Calculated properties

the (11-20) Cu2InAlO4 surface (P-3m1, trigonal) (6.1-Å-thick slab) was studied in SevenNet-0 (machine-learned potential), where its surface energy per unit area equals 0.57 J m⁻².
Within GGA-PBE, the (11-20) CoCu surface (P-6m2, hexagonal) (6.2-Å-thick slab) is found to have a surface energy per unit area of 1.94 J m⁻².
When Pd (fcc, Fm-3m) is measured, the mean surface energy is 2.1 J/m². Within GGA-PBEsol, the (001) Pd surface (Fm-3m, cubic) (15.5-Å-thick slab) is found to have a surface energy per unit area of 1.91 J m⁻².
The (010) surface of HfWO4 (Cmmm) (6.9 Å film) was studied in PET-OMAD-S (machine-learned potential), where its surface energy per unit area equals 1.04 J m⁻².